At the level of a mean-field microkinetic model on optB88-vdW//rev-vdW-DF2 (worse than guessing on published processes), thermal-mode ALD W on W(110) (precursor: W(CH3)6, co-reactant: O2) (doses: 10 Pa for 2 s then 100 Pa for 10 s, with 5 s purges) (remark: this model missed its lab check; the growth of metal is probably false, as such processes give oxides; the model has no sink for the precursor's carbon, so any that stays limits growth; saturation is unsure, as dense layers rebuild the surface; self-limited growth) shows a net growth per cycle of tungsten at a deposition temperature of 300 °C of 2.3 atoms/nm² and a net growth per cycle of tungsten at a deposition temperature of 400 °C of 2.6 atoms/nm².